ωB97X-D3(BJ) gives gaseous IrMeF3⁻ (triplet, anion of: trifluoro(methyl)iridium) a θ_max(F–Ir–F) of 179 deg.